Computed values

Calculations on Al₄SrLi₂ (R3̄m) with r2SCAN yield a magnetic moment of 0.00 Bohr magnetons per atom.
Calculations on PdGeS (P2₁3) with HSE06 with spin-orbit coupling yield an E_g,dir − E_g (HSE06+SOC) of 0.54 eV and a SOC-induced band gap narrowing (HSE06) of 0.02 eV.
Calculations on ZnPtLu₂ (Fm3̄m) with r2SCAN yield a phonon-limited resistivity at 300 K along the most conductive direction (r2SCAN) of 20.92 μΩ·cm, a ρ_max/ρ_min over crystal directions in r2SCAN of 1, a Ziman resistivity ρ_e-ph at T = 77 K (r²SCAN) of 4.56 μΩ·cm, a phonon-limited temperature coefficient of resistivity α (r2SCAN, 300 K) of 0.34 % per K, a r2SCAN Drude scattering time τ at 300 K of 9.8 fs and a r2SCAN plasma frequency of 4.89 eV.
With r2SCAN, we obtain for scandium mononitride (ScN) (P6₃/mmc) a density ρ of 4.30 g/cm^3 and a cohesion energy of 6.50 eV per atom. When ScN (phase not stated) is measured, the density is 4.21 g/cm³ (theoretical density, cubic). When ScN (rock-salt, Fm-3m) is measured, the cohesive energy is 6.7 eV per atom.
With phonons at Γ and the response to a field (r2SCAN), we obtain for ZnMgO₂ (Pmc2₁) (temperature: 300, bands: hse06, carriers: holes, doping: 19) a low-frequency dielectric constant used as input to AMSET of 7.0 and an effective polar optical phonon energy of 75 meV.
Calculations on InI (P63/mmc) (carriers: electrons) with a calculation of masses (PBEsol's bands fitted to HSE06's, with spin-orbit coupling) yield a HSE06 electron effective mass along the lightest direction of 0.23 m0, a largest principal electron effective mass (HSE06) of 0.29 m0, an electron density-of-states effective mass (HSE06) of 0.54 m0, an assured HSE06 electron DOS effective mass of 0.54 m0, a HSE06 conduction-band complexity factor of 2.9 and an assured electron complexity factor (HSE06) of 2.9.
With r2SCAN, we obtain for RbAuZn2 (R-3m) a formation enthalpy of -0.24 eV per atom.
Calculations on InAg₂S₂I (I4̄m2) with r2SCAN+rVV10 yield a magnetic moment of 0.00 Bohr magnetons per atom.
With r2SCAN+rVV10, we obtain for Y₅Sr₂As₅ (R3̄m) a V/N of 28.8 Å3/atom.
With r2SCAN, we obtain for InPtRh₂ (I4/mmm) a formation enthalpy of -0.26 eV per atom.
With r2SCAN, we obtain for AlRe₂W (Fm3̄m) an attenuation length at a wavelength of 30.4 nm from time-dependent DFT of 40.6 nm, an attenuation length at a wavelength of 58.4 nm from time-dependent DFT of 6.8 nm, a reflectivity at 30.4 nm (TDDFT) of 0.11 % and a reflectivity at 58.4 nm (TDDFT) of 29.7 %.
Calculations on In₅PtLa₃ (P6̄2m) with r2SCAN yield a magnetic moment of 0.00 Bohr magnetons per atom.
With HSE06, we obtain for stannous oxide (SnO) (P2₁3) a magnetic moment of 0.00 Bohr magnetons per atom.
Calculations on LiBaSb (P63/mmc) with G0W0@r2SCAN (with r2SCAN's spin-orbit coupling added) yield a calculated direct bandgap E_g,dir (G0W0 with SOC) of 1.65 eV and a calculated minimum direct gap minus fundamental gap from G0W0 with spin-orbit coupling of 0.20 eV.
With a learned potential, harmonic, on a structure that the potential relaxed and DFT didn't, we obtain for AlMg₂LiNa₄F₁₂ (R3) a lowest Γ-point optical phonon frequency from a machine-learned potential (negative if imaginary) of 71 cm⁻¹, a ML-potential frequency of the top Gamma-point phonon excluding the LO shift of 659 cm⁻¹, a lowest phonon frequency at cell-doubling wavevectors from a machine-learning potential (negative if imaginary) of 52 cm⁻¹, a MLIP minimum phonon frequency ω_min (negative if imaginary, otherwise 0) of 0 cm⁻¹, an upper limit of the phonon spectrum predicted by an ML potential of 689 cm⁻¹ and a mean phonon frequency ⟨ω⟩ (MLIP) of 296 cm⁻¹.
With r2SCAN, we obtain for Pb₂BaF₆ (P3̄m1) a high-frequency dielectric constant ε_∞ of 2.85, a lowest optical phonon frequency at Γ of 39 cm⁻¹, a top of the phonon spectrum at Γ with the LO–TO correction applied of 336 cm⁻¹ and an average polar-mode frequency ⟨ω⟩ of 81 cm⁻¹.
With r2SCAN, averaged at 300 K, we obtain for Cs3TlCl4 (R3m) an average effective mass of holes of 0.924 m0.
Calculations on InAgPd₄Si (P4/mmm) with PBEsol yield a formation enthalpy of -0.55 eV per atom.
With PBEsol, we obtain for LaRu4Ir4Ga8 (I4/mmm) a full-QHA α_V/3 at 300 K (PBEsol) of 10.2 ×10⁻⁶ K⁻¹ and a degree of compensation of positive thermal expansion by NTE modes at T = 300 K, calculated with PBEsol of 0.0 %.
Calculations on CdPd₅As (P4/mmm) with r2SCAN+rVV10 yield a formation enthalpy of -0.34 eV per atom.
With r2SCAN, we obtain for AuCaH (P4/nmm) a magnetic moment of 0.00 Bohr magnetons per atom.
With r2SCAN, of the electrons alone, at long wavelengths, we obtain for molybdic oxide (MoO₃) (Pm) a double refraction of 0.442 and a refractive index of 2.250. As measured, MoO3 (Pnma) has a refractive index of 2.3.
With r2SCAN, of the electrons alone, at long wavelengths, we obtain for barium orthotitanate (Ba₂TiO₄) (Cmcm) a refractive index of 2.152 and a double refraction of 0.037. Experiment gives Ba2TiO4 (P21/c) a refractive index of 1.954 (at 589 nm, greatest principal value).
With rev-vdW-DF2, we obtain for Bi4SnTe7 (P-3m1) a calculated min. direct gap of 0.31 eV.
With HSE06, we obtain for WTa₂K₂O₉ (P3m1) a calculated min. direct gap of 3.58 eV and a calculated SOC-corrected band gap of 3.22 eV.
With Boltzmann equation in r2SCAN+rVV10, we obtain for BaYCuS3 (Cmcm) (temperature: 300) a directionally averaged lattice thermal conductivity κ_L at 300 K from the r2SCAN phonon BTE of 3.07 W m⁻¹ K⁻¹ and a r2SCAN BTE coherent share of κ_lat at 300 K of 4 %.
With r2SCAN, we obtain for potassium aluminum tetrafluoride (KAlF₄) (Ima2) a magnetic moment of 0.00 Bohr magnetons per atom.
With r2SCAN, we obtain for TiNaKO₃ (I4mm) a V/N of 14.1 Å3/atom.
Calculations on PaPd2Ge2 (I4/mmm) with r2SCAN yield a V/N of 18.0 Å3/atom.
With r2SCAN, we obtain for RhThSi (P6₃/mmc) a formation enthalpy of -1.03 eV per atom.
With r2SCAN, we obtain for Pb₂BaO₃ (R3̄m) an electron effective mass for density of states calculations of 0.73 m0, a minimum directional electron effective mass of 0.36 m0, an effective electron mass m_n* in the direction of largest mass of 0.56 m0, an interband spacing to the next-higher band at the electron band edge of 0.00 eV, a hole density-of-states effective mass of 0.46 m0 and a m_h* along the lightest direction of 0.33 m0.
Calculations on CuKO₃ (Pm3̄m) with r2SCAN yield a density ρ of 4.30 g/cm^3, a formation energy ΔE_cp relative to the most competing phases of 494 meV atom⁻¹, a cohesion energy of 3.09 eV per atom and a DOS at E_F of 0.92 per eV per atom.